Simulation summary

r²SCAN+rVV10 gives BiCo$_2$MoO$_4$NF$_2$ (space group I4mm) a mass per unit volume of 6.52 g cm⁻³ and a cohesive energy E$_c$ of 4.74 eV atom⁻¹.

DFT-r2SCAN gives La$_2$BiS (space group P6$_3$/mmc) a mass per unit volume of 6.88 g cm⁻³, a formation energy with respect to competing phases of 119 meV atom⁻¹, a cohesive energy E$_c$ of 5.03 eV atom⁻¹ and a DOS(E$_F$) of 0.61 per eV per atom.

DFT-r2SCAN gives K4(S2)(CO3) (space group P-6m2) a mass per unit volume of 2.07 g cm⁻³, a formation energy with respect to competing phases of 28 meV atom⁻¹ and a cohesive energy E$_c$ of 4.11 eV atom⁻¹.

r²SCAN+U+rVV10 predicts that Mn2WO7 (space group P21/c) has a mass per unit volume of 6.70 g cm⁻³ and a formation energy with respect to competing phases of 47 meV atom⁻¹.